{"formula": "SrRuO3 (monostrontium ruthenate)", "sg": "P21/m, #11", "xc": "r2SCAN shifted to the HSE06 gap", "calculated onset–gap separation (E_onset − E_gap) [eV]": 0.21, "direct absorption onset at α = 10 μm⁻¹ [eV]": 2.85, "α at 589 nm (direct transitions only) [per μm]": 0.00, "theoretical maximum power conversion efficiency of a 0.5 μm thick solar cell from direct absorption [%]": 8.4}
{"formula": "V6CoPd", "sg": "Pm-3, #200", "xc": "DFT-r2SCAN", "3d-projected local density of states at the Fermi level per eV per vanadium atom": 1.04, "3d-projected local density of states at the Fermi level per eV per cobalt atom": 0.65, "4d-projected local density of states at the Fermi level per eV per palladium atom": 0.39}
{"formula": "RaSrSe2", "sg": "R-3m", "xc": "r2SCAN + SOC", "split-off energy Δ_so [eV]": 0.46, "magnitude of the valence-band spin splitting [meV]": 0.00, "spin-splitting coefficient α_VB [eV Å]": 0.00, "magnitude of the conduction-band spin splitting [meV]": 0.00, "k-linear conduction-band spin-splitting coefficient [eV Å]": 0.00}
{"formula": "Sr3PtP4", "sg": "Immm, #71", "xc": "DFT-HSE06", "calculated energy gap [eV]": 0.00}
{"formula": "Cu6OF11", "sg": "P1, #1", "xc": "DFT-r2SCAN", "ratio of bulk to shear moduli (K/G)": 2.66, "longitudinal sound velocity [km s⁻¹]": 5.29, "transverse speed of sound [km s⁻¹]": 2.65, "average speed of sound [km s⁻¹]": 2.97, "T_D [K]": 396, "minimum lattice thermal conductivity κ_min [W/(m K)]": 1.2}
{"formula": "CuMgF4", "sg": "I4/mcm", "xc": "DFT-r2SCAN", "valence-band separation E_v1 − E_v2 within the VBM spin channel [eV]": 0.00}
{"formula": "Cs5Ga3Se7", "sg": "C2/m", "xc": "r2SCAN+rVV10", "NN Ga–Se separation [angstrom]": 2.36, "NN Cs–Se separation [angstrom]": 3.41}
{"formula": "PbUTe2O8", "sg": "P21/c", "xc": "DFT-HSE06", "calculated energy gap [eV]": 3.45}
{"formula": "Cs2PaMo3O12", "sg": "R-3m, #166", "xc": "DFT-r2SCAN", "density of states at the Fermi energy including spin-orbit interaction [per eV per atom]": 0.35}
{"formula": "NaCo(SO4)F·2H2O", "sg": "P21/m", "xc": "r2SCAN+U", "ratio of bulk to shear moduli (K/G)": 2.19, "longitudinal sound velocity [km s⁻¹]": 5.17, "transverse speed of sound [km s⁻¹]": 2.76, "average speed of sound [km s⁻¹]": 3.08, "T_D [K]": 430, "minimum lattice thermal conductivity κ_min [W/(m K)]": 1.3}
{"formula": "CsTl2MgCl5", "sg": "Immm, #71", "xc": "r2SCAN+rVV10", "energy separation between the two highest valence bands [eV]": 0.76}
{"formula": "TaMoTe4", "sg": "Pmn21, #31", "xc": "r2SCAN+rVV10", "ρ × λ (worst axis) [×10⁻¹⁶ Ω m²]": 101}
{"formula": "PrB4 (praseodymium tetraboride)", "sg": "P4/mbm, #127", "xc": "DFT-r2SCAN", "mean Bader atomic volume of praseodymium [Å³]": 18.1, "mean Bader atomic volume of boron [Å³]": 9.2}
{"formula": "MgIr2Sn", "sg": "P4/mmm, #123", "xc": "DFT-r2SCAN", "⟨q_Bader⟩(Mg) [e]": 1.63, "⟨q_Bader⟩(Ir) [e]": -1.33, "⟨q_Bader⟩(Sn) [e]": 1.02}
{"formula": "Ta2RhPt", "sg": "I4/mmm, #139", "xc": "DFT-r2SCAN", "5d-projected local density of states at the Fermi level per eV per tantalum atom": 0.83, "4d-projected local density of states at the Fermi level per eV per rhodium atom": 0.33, "5d-projected local density of states at the Fermi level per eV per platinum atom": 0.18}
{"formula": "TiTaGeC", "sg": "P-6m2, #187", "xc": "DFT-r2SCAN", "real part ε_1 of the complex permittivity for 633 nm light": 0.80, "Im(ε) at 633 nm": 16}
{"formula": "Sc2NbRu5Si2", "sg": "P4/mbm, #127", "xc": "DFT-r2SCAN", "NN Ru–Si separation [angstrom]": 2.34, "NN Nb–Ru separation [angstrom]": 2.66, "NN Sc–Si separation [angstrom]": 2.78}
{"formula": "Ni3Cu", "sg": "I4/mmm", "xc": "DFT-r2SCAN", "real part ε_1 of the complex permittivity for 633 nm light": -14, "Im(ε) at 633 nm": 18}
{"formula": "FeCo3", "sg": "P4/nmm, #129", "xc": "DFT-r2SCAN", "modulus of rigidity (G) [GPa]": 111, "Young's modulus of elasticity [GPa]": 282, "lateral contraction ratio ν": 0.27, "ρ_calc [g/cm³]": 8.64, "inverse volume compressibility [GPa]": 202, "A_U": 0.86}
{"formula": "ScHfRhPt", "sg": "F-43m, #216", "xc": "DFT-r2SCAN", "absorption cross section per unit volume of a small sphere in water from 400 to 700 nm [μm²/μm³]": 25, "absorption cross section per unit volume of a small sphere in water from 700 to 1350 nm [μm²/μm³]": 5.9}
{"formula": "Rb3La2HoTe6", "sg": "C2/m, #12", "xc": "r2SCAN+rVV10", "formation energy from the elements [eV per atom]": -1.70}
{"formula": "monoclinic Pb3(PO4)2", "sg": "C2/c", "xc": "r2SCAN+rVV10", "electron effective mass [m₀]": 0.89}
{"formula": "Hf4RhPd3", "sg": "Pm, #6", "xc": "DFT-r2SCAN", "C44 [GPa]": 67.0, "C55 [GPa]": 25.1, "C66 [GPa]": 56.9, "C15 [GPa]": 0.2, "C25 [GPa]": 3.1, "C35 [GPa]": 0.4}
{"formula": "NiPd3Pt4", "sg": "C2/m", "xc": "DFT-r2SCAN", "magnitude of m_s(Ni) with SOC [Bohr magnetons]": 1.13, "magnitude of m_s(Pd) with SOC [Bohr magnetons]": 0.15, "magnitude of m_s(Pt) with SOC [Bohr magnetons]": 0.22, "net spin magnetisation including spin-orbit coupling [μB per formula unit]": 2.32}